DFT results

Task: estimate the PBEsol result for Pb4S2SeTe (Pm).
Answer: mean distance from Pb to its 2 nearest neighbours 2.935 Å